Computed values

Within r²SCAN, a Zr$_\text{Hf}^{0}$ center (next to 6 N) in Zr$_{3}$Hf$_{2}$C$_{2}$N$_{3}$ (space group No. 8) (30-atom cell) is found to have a mean outward shift of the defect site's first shell of neighbours of 0.040 Å and a largest shift of a host atom of 0.045 Å.